SrPbZrSnO6 (space group Pm) by DFT-r2SCAN (remark: doubtful: it includes the strain energy of another functional's geometry) => formation energy -2.64 eV per atom
PrTiO2S (space group P4/mmm) by DFT-PBE (remark: not the ground state) => calculated band gap 0.00 eV
MgZn2O3 (space group Imm2), -2% uniaxial strain along [010] by DFT-PBE => a-axis length 3.268 Å, lattice constant b 9.603 Å, lattice constant c 4.674 Å, density 4.597 g/cm3, ⟨d_NN⟩ 1.986 Å, shortest Mg nearest-neighbour distance 1.978 Å
TaMoIr3Co3 (space group Amm2), +0.75% biaxial strain in the (010) plane by DFT-PBEsol => a-axis length 4.293 Å, lattice constant b 5.341 Å, lattice constant c 9.221 Å, density 16.18 g/cm3, ⟨d_NN⟩ 2.568 Å, shortest Co nearest-neighbour distance 2.506 Å